First-principles data

Crystal	Symmetry	Case	Functional	Remark	max. atomic spin moment m_s [Bohr magnetons]
MgFe2MnN	No. 123	+1% biaxial strain in the (001) plane	sX-LDA	-	3.922
Pb4MnSe2Te3	I4mm	-	HSE06	not the ground state	4.664